[RPBE//rev-vdW-DF2] the reaction cyclo[C(C(CH2)2)CH(O)CHC(C)CHCH]* + O* → cyclo[C(C(CH)(CH2))CH(O)CHC(C)CHCH]* + OH* on Ru(0001) (remark: not checked against measurements): reaction energy at infinite separation of the adsorbed species = 0.97 eV
[optB88-vdW//rev-vdW-DF2] reaction AlH(acac)* → Al(acac)* + H* on Al-terminated RuAl(100), acac: acetylacetonate (remark: this method puts whole depositions too far uphill): reaction energy at infinite separation of the adsorbed species = 0.60 eV
[optB88-vdW//r2SCAN+rVV10] amorphous Al2O3 with 7.2 OH per 100 Å² of surface, reaction [C6H5S]* + MoCl5 → Cl* + [C6H5S]MoCl4 at a full inhibitor layer of benzenethiol (bound by PhSH + OH* → C6H5S* + H2O; 2.7 per nm²), less one molecule per cell,, 1.11 nm² surface unit cell (remark: not checked against measurements; one patch of a glass that a learned potential made; the slab has a lower form): E(adsorbed products) − E(separated reactants) = -1.66 eV, overall reaction energy, separated reactants to separated products = -0.59 eV
[optB88-vdW//rev-vdW-DF2] the reaction Mo(OH)F4* → MoOF4* + H* on Mo(110) (remark: this method puts whole depositions too far uphill): reaction energy at infinite separation of the adsorbed species = -0.70 eV
[rev-vdW-DF2] *NHNH → *NHN + *H over Cu(111) (remark: not checked against measurements): reaction energy at infinite separation of the adsorbed species = 0.37 eV
[ωB97M-V//r2SCAN+rVV10] amorphous SiO2 with 4.1 OH per 100 Å² of surface, reaction [C4H10O3P]* + Mo(cht)(CO)3 → [C4H10O3P]Mo(cht)(CO)2* + CO (Mo(cht)(CO)3 = tricarbonyl(cycloheptatriene)molybdenum) at a full inhibitor layer of butylphosphonic acid (bound by BuPO3H2 + OH* → PC4H10O3* + H2O; 3.4 per nm²), less one molecule per cell,, 1.45 nm² surface unit cell (remark: not checked against measurements; one patch of a glass that a learned potential made; the separated products may be too high; the slab has a lower form): overall reaction energy, separated reactants to separated products = 0.11 eV
[RPBE//r2SCAN+rVV10] Co(0001) with 1 ML of H in fcc hollow sites, reaction aniline → NHPh* + H* (by N-H scission), 0.84 nm² surface unit cell (remark: not checked against measurements): E(adsorbed products) − E(separated reactants) = 2.24 eV
[optB88-vdW//r2SCAN+rVV10] TiN(111) with a full monolayer of O at the next-layer N lattice sites and 1/3 ML H bonded to O, reaction O-[C5H13O2Si]* + MoO2Cl2 → O-MoO2Cl* + [C5H13O2Si]Cl at a full inhibitor layer of trimethoxy(propyl)silane (bound by Si(nPr)(OMe)3 + H* → SiC5H13O2* + CH4O; 1.8 per nm²), 1.62 nm² surface unit cell (remark: not checked against measurements; a surface atom is drawn up, over an unknown barrier; other bonds change too): E(adsorbed products) − E(separated reactants) = 0.12 eV, overall reaction energy, separated reactants to separated products = 1.02 eV